| compound | space group | functional | remark | bulk modulus B [GPa] | measured |
|---|---|---|---|---|---|
| InFeRh4Al2 | P4/mmm, No. 123 | GGA-PBEsol | not the ground state | 205 | - |
| MgZnHg4Te6 | Cm, No. 8 | PET-OMat-S+D3(BJ) (machine-learned potential) | - | 40 | - |
| Se | Pm-3m | PET-MAD-S 1.6 (machine-learned potential) | - | 73 | Se (phase not stated): bulk modulus 9.1 GPa (298 K, isothermal) |
| Bi4As2Te3 | P-3m1, No. 164 | rVV10 | - | 39 | - |
| BaSrPt2Si2 | P-6m2 | PET-OMAD-S (machine-learned potential) | - | 77 | - |
| In6AlSb3As4 | R3m, No. 160 | MACE-MPA-0 (machine-learned potential) | - | 52 | - |
| Sr2SeI2 | R-3m, No. 166 | HSE06+D3 | - | 14 | - |
| V2Ni12Si7 | P-3, No. 147 | MACE-MPA-0 (machine-learned potential) | - | 159 | - |